{"formula": "HgAsP", "sg": "No. 160", "case": "(11-20) face, 5.1 Å film", "xc": "r²SCAN", "electron affinity [eV]": 3.5}
{"formula": "HgSnS", "sg": "No. 11", "case": "(010) face, 6.0 Å film", "xc": "rMS-RPBEl", "remark": "doubtful", "electron affinity [eV]": 3.8}
{"formula": "Rb2NiSb2", "case": "(100) film, about 7 Å thick (on the ordered crystal's own axes)", "xc": "HSE12", "electron affinity [eV]": 1.6}
{"formula": "Mg2CdS2Se", "sg": "No. 36", "case": "(010) face, 7.1 Å film", "xc": "HSE", "electron affinity [eV]": 3.3}
{"formula": "SrHN", "sg": "No. 63", "case": "(001) face, 13.6 Å film", "xc": "LDA", "electron affinity [eV]": 1.8}
{"formula": "W4MoS6Te4", "case": "S-site P (PS) (site 2 of 6) in a sheet, 1 in 18", "xc": "r²SCAN", "remark": "doubtful", "electron affinity [eV]": 4.8}
{"formula": "Sc2GaAlN4", "sg": "No. 12", "case": "(010) face, 7.7 Å film", "xc": "EV93", "electron affinity [eV]": 2.3}
{"formula": "LuSbI6", "sg": "C2", "case": "sheet, 2 layers", "xc": "r²SCAN+D3(BJ)", "electron affinity [eV]": 3.5}
{"formula": "Zr3N4", "sg": "No. 166", "case": "(11-20) face, 8.5 Å film", "xc": "HSE", "electron affinity [eV]": 1.9}
{"formula": "GaTeSiAs", "sg": "P3m1", "case": "sheet, 4 layers", "xc": "HSE06+D3", "remark": "doubtful", "electron affinity [eV]": 5.0}
{"formula": "RbKCl2", "sg": "No. 225", "case": "(110) face, 10.8 Å film", "xc": "OFR2", "electron affinity [eV]": 1.0}
{"formula": "CoC4N2H4Cl2", "case": "sheet", "xc": "r²SCAN+rVV10", "remark": "doubtful: the run may have ended in a false, metastable or unconverged electronic or spin state", "electron affinity [eV]": 4.9}
{"formula": "LiSrP", "sg": "P63/mmc", "case": "(11-20) surface, 4.3 Å film", "xc": "HSE", "electron affinity [eV]": 1.8}
{"formula": "Ga3N2P", "sg": "No. 44", "case": "(100) face, 5.1 Å film", "xc": "HSE", "electron affinity [eV]": 3.9}
{"formula": "PtSSe", "sg": "No. 12", "case": "2D sheet, 2 layers", "xc": "rVV10", "electron affinity [eV]": 4.9}
{"formula": "CdZn4Se2Te3", "sg": "Cm", "case": "(010) surface, 8.5 Å film", "xc": "HSE", "electron affinity [eV]": 3.4}